Calculated properties

compound, symmetry, case, functional, remark, density of states within about 0.4 eV of the Fermi energy [states/eV per atom]
ordered Zr0.5Ti0.5H2, #12, "W-for-Zr substitution, 1 in 4", PBEsol, -, 0.433
ordered Ba0.5Ca0.5Sb2, #6, "Cd-for-Sb substitution (site 4 of 4), 1 in 16", r2SCAN, -, 0.254
NbW2GeSi5, #8, "neutral Si monovacancy (site 5 of 5), 27-atom cell", PBEsol, -, 0.357
ordered In0.2Al0.8, #139, "neutral interstitial N, 25-atom cell", PBE, "doubtful: the k-mesh, or the interpolation on it, may be too coarse", 0.390